First-principles data

Au (space group Fm3̄m), P_Au; r2SCAN (remark: not checked against measurements); ΔE_f relative to the most stable P site 0.00 eV
W (space group Im3̄m), P_W; r2SCAN (remark: not checked against measurements); ΔE_f relative to the most stable P site 0.00 eV
CuAl₂ (space group I4/mcm), Pᵢ; RPBE (remark: not checked against measurements); ΔE_f relative to the most stable P site (Cu-rich limit set by E_f = 0 for a native defect) 0.65 eV; ΔE_f relative to the most stable P site (Al-rich limit set by E_f = 0 for a native defect) 0.59 eV; relative formation energy of P (most stable site = 0) at chemical potentials midway between the two limits 0.46 eV
PtSi (space group Pnma), P_Pt; RPBE (remark: not checked against measurements; the crystal distorts easily, so it may depend on the cell); ΔE_f relative to the most stable P site (Pt-rich limit set by E_f = 0 for a native defect) 1.10 eV; ΔE_f relative to the most stable P site (Si-rich limit set by E_f = 0 for a native defect) 0.00 eV; relative formation energy of P (most stable site = 0) at chemical potentials midway between the two limits 0.52 eV
CoSi₂ (space group Fm3̄m), P_Co; RPBE (remark: not checked against measurements); ΔE_f relative to the most stable P site (Co-rich limit set by E_f = 0 for a native defect) 0.97 eV; ΔE_f relative to the most stable P site (Si-rich limit set by E_f = 0 for a native defect) 0.00 eV; relative formation energy of P (most stable site = 0) at chemical potentials midway between the two limits 0.29 eV
VSi₂ (space group P6₂22), Pᵢ; RPBE (remark: not checked against measurements); ΔE_f relative to the most stable P site (V-rich limit set by E_f = 0 for a native defect) 4.68 eV; ΔE_f relative to the most stable P site (Si-rich limit set by E_f = 0 for a native defect) 3.06 eV; relative formation energy of P (most stable site = 0) at chemical potentials midway between the two limits 3.87 eV
Ru (space group P63/mmc), P on Ru's site; PBEsol (remark: not checked against measurements); ΔE_f relative to the most stable P site 0.00 eV
Mo₃Si (space group Pm3̄n), P_Si; RPBE (remark: not checked against measurements); ΔE_f relative to the most stable P site (Mo-rich limit set by E_f = 0 for a native defect) 0.00 eV; ΔE_f relative to the most stable P site (Si-rich limit set by E_f = 0 for a native defect) 0.63 eV; relative formation energy of P (most stable site = 0) at chemical potentials midway between the two limits 0.00 eV
Mo (space group Im3̄m), Pᵢ; r2SCAN (remark: not checked against measurements; may not be converged with the cell's size); ΔE_f relative to the most stable P site 3.73 eV
TiSi₂ (space group Cmcm), P_Si, Si 4c site with nearest-neighbor Si at 2.38 Å; r2SCAN (remark: not checked against measurements); ΔE_f relative to the most stable P site (Ti-rich limit set by E_f = 0 for a native defect) 0.00 eV; ΔE_f relative to the most stable P site (Si-rich limit set by E_f = 0 for a native defect) 0.00 eV; relative formation energy of P (most stable site = 0) at chemical potentials midway between the two limits 0.00 eV
WSi₂ (space group I4/mmm), P_Si; r2SCAN (remark: not checked against measurements); ΔE_f relative to the most stable P site (W-rich limit set by E_f = 0 for a native defect) 0.00 eV; ΔE_f relative to the most stable P site (Si-rich limit set by E_f = 0 for a native defect) 0.00 eV; relative formation energy of P (most stable site = 0) at chemical potentials midway between the two limits 0.00 eV
Ni2Si (space group Pnma), interstitial P; RPBE (remark: not checked against measurements; a host atom left its site as it relaxed); ΔE_f relative to the most stable P site (Ni-rich limit set by E_f = 0 for a native defect) 4.32 eV; ΔE_f relative to the most stable P site (Si-rich limit set by E_f = 0 for a native defect) 2.27 eV; relative formation energy of P (most stable site = 0) at chemical potentials midway between the two limits 3.29 eV